compound  symmetry  system  method  remark  result
HfPtS₂Se₂  P3̄m1  selenium-site bromine, site fraction 1/8  r²SCAN  doubtful  net spin moment of the cell 0.993 μB
HgTeCl  P1̄  two-dimensional crystal, 4L  r2SCAN+D3(BJ)+SOC  -  hole mass (harmonic mean over directions) 0.266 m_e